| Formula | Case | Theory | Remark | ²H C_Q [MHz] | Asymmetry parameter η of the electric field gradient tensor |
|---|---|---|---|---|---|
| low-density amorphous structure of InGaZnO4 at 4.75 grams per cubic centimetre | H atom (neighbours Zn at 1.78 Å (which has 3 O), In at 1.97 Å (5 O), Zn at 1.97 Å (3 O); nearest O at 2.72 and 2.74 Å) at an O vacancy holding one H (charge +1; as H on metal; the missing O was bonded to 1 In and 3 Zn; nearest metals Zn at 1.9 Å, In at 1.9 Å, Zn at 2.0 Å, Zn at 3.1 Å and Zn at 3.2 Å) | LAK on r²SCAN geometries | such values missed their lab check, which had only other elements; a learned potential made the glass | -0.040 | 0.82 |
| amorphous In-Ga-Zn oxide (In:Ga:Zn = 10:1:1) | H atom (neighbours In at 1.82 Å (which has 5 O), In at 2.15 Å (5 O); nearest O at 2.75 and 2.76 Å) at interstitial H (charge -1; as H on metal; nearest metals In at 1.8 Å, In at 2.1 Å, In at 2.9 Å, In at 2.9 Å and In at 3.2 Å) | HSE06 on r²SCAN geometries | such values missed their lab check, which had only other elements; a learned potential made the glass; usually not the lowest form at this charge | 0.052 | 0.31 |
| non-crystalline In–Ga–Zn oxide with [In]:[Ga]:[Zn] = 2:1:1 | H atom (of a hydroxyl; nearest O at 0.992 and 1.74 Å; its O has Ga at 1.95 Å (which has 4 O), Zn at 2.08 Å (4 O), Zn at 2.10 Å (5 O)) at interstitial H (charge -1; as a hydroxyl; nearest metals Ga at 2.3 Å, Ga at 2.4 Å, Zn at 2.6 Å, Zn at 2.6 Å and Zn at 2.6 Å) | r2SCAN | such values missed their lab check, which had only other elements; a learned potential made the glass; it may ionize in a larger cell; metals trap two of the electrons, and in HSE06 such forms are almost never as stable as charge +1 | 0.209 | 0.09 |
| amorphous In-Ga-Zn oxide (In:Ga:Zn = 2:3:1) | H atom (neighbours Ga at 1.69 Å (which has 4 O), In at 1.94 Å (5 O); nearest O at 2.55 and 2.56 Å) at an O vacancy holding one H (charge +1; as H on metal; the missing O was bonded to 1 In and 2 Ga; nearest metals Ga at 2.0 Å, In at 2.0 Å, Ga at 2.4 Å, Ga at 3.5 Å and Zn at 3.5 Å) | HSE06 on r²SCAN geometries | such values missed their lab check, which had only other elements; a learned potential made the glass | 0.068 | 0.20 |
| amorphous In-Ga-Zn oxide (In:Ga:Zn = 4:1:1) | H atom (of a hydroxyl; nearest O at 0.980 and 2.63 Å; its O has In at 2.18 Å (which has 6 O), In at 2.18 Å (6 O), In at 2.27 Å (6 O)) at interstitial H (charge -1; as a hydroxyl; nearest metals Zn at 2.3 Å, In at 2.5 Å, In at 2.6 Å, In at 2.6 Å and In at 2.8 Å) | r2SCAN | such values missed their lab check, which had only other elements; a learned potential made the glass; it may ionize in a larger cell; metals trap two of the electrons, and in HSE06 such forms are almost never as stable as charge +1 | 0.260 | 0.06 |
| non-crystalline In–Ga–Zn oxide with [In]:[Ga]:[Zn] = 2:2:1 | H atom (of a hydroxyl; nearest O at 0.973 and 2.05 Å; its O has Ga at 1.86 Å (which has 4 O), In at 2.31 Å (6 O), Zn at 2.39 Å (5 O)) at interstitial H (charge +1; as a hydroxyl; nearest metals Ga at 2.4 Å, In at 2.5 Å, Zn at 2.8 Å, Ga at 2.9 Å and In at 3.4 Å) | LAK on r²SCAN geometries | such values missed their lab check, which had only other elements; a learned potential made the glass | 0.274 | 0.05 |
| non-crystalline In–Ga–Zn oxide with [In]:[Ga]:[Zn] = 1:2:1 | H atom (of a hydroxyl; nearest O at 0.978 and 1.95 Å; its O has Zn at 2.02 Å (which has 5 O), Zn at 2.19 Å (4 O), In at 2.21 Å (5 O)) at interstitial H (charge +1; as a hydroxyl; nearest metals Zn at 2.3 Å, Ga at 2.5 Å, In at 2.7 Å, Zn at 2.8 Å and Ga at 3.0 Å) | r2SCAN | such values missed their lab check, which had only other elements; a learned potential made the glass; includes a lasting rearrangement of the glass | 0.252 | 0.05 |
| non-crystalline In–Ga–Zn oxide with [In]:[Ga]:[Zn] = 5:1:6 | H atom (neighbours Ga at 1.57 Å (which has 3 O), Zn at 1.72 Å (3 O); nearest O at 2.48 and 2.59 Å) at an O vacancy holding one H (charge -1; as H on metal; the missing O was bonded to 1 In, 1 Ga and 1 Zn; nearest metals In at 1.7 Å, In at 2.0 Å, In at 2.3 Å, Zn at 2.3 Å and Zn at 3.7 Å) | HSE06 on r²SCAN geometries | such values missed their lab check, which had only other elements; a learned potential made the glass; the structure isn't a minimum in HSE06; metals trap two of the electrons, and in HSE06 such forms are almost never as stable as charge +1 | 0.097 | 0.15 |